Simulation summary

[HSE06] Ba2SrSbO6 [R-3]: computed band-gap energy = 0.51 eV
[GW (G₀W₀@r2SCAN)] MgInAlF6 [P312]: computed band-gap energy = 7.34 eV
[r2SCAN+rVV10] C11H8BrNO3 [P-1, #2]: computed band-gap energy = 1.57 eV
[HSE06] AgNb14O36 [Immm]: computed band-gap energy = 0.49 eV
[HSE06] barium gallium iridium oxide Ba5GaIr2O11 [Pnma, #62]: computed band-gap energy = 1.40 eV
[r2SCAN+rVV10] Cs6H4S [Cmcm, #63]: computed band-gap energy = 2.72 eV
[HSE06] KTl2AsCl6 [R-3]: computed band-gap energy = 4.20 eV
[HSE06] chromium iron arsenide CrFe3As4 [Pm, #6]: computed band-gap energy = 0.00 eV
[HSE06] CrPaO4 [Pbcn]: computed band-gap energy = 4.21 eV
[HSE06] francium calcium chloride Fr3Ca2Cl7 [I4/mmm, #139]: computed band-gap energy = 6.29 eV
[HSE06] sodium indium tin selenide Na2In2SnSe6 [C2/m, #12]: computed band-gap energy = 1.56 eV
[HSE06] calcium actinium rhenium oxide CaAcReO6 [P312, #149]: computed band-gap energy = 3.40 eV
[HSE06] calcium beryllium osmium oxide CaBeOsO5 [C2/c, #15]: computed band-gap energy = 0.59 eV
[r2SCAN] Li5Pd6Ge [Cmmm]: computed band-gap energy = 0.00 eV
[HSE06] Sr-Zn-Bi compound SrZn2Bi2 [I4/mmm, #139]: computed band-gap energy = 0.00 eV
[HSE06] strontium nickel ruthenium oxide Sr6NiRu2O12 [C2/m, #12]: computed band-gap energy = 2.22 eV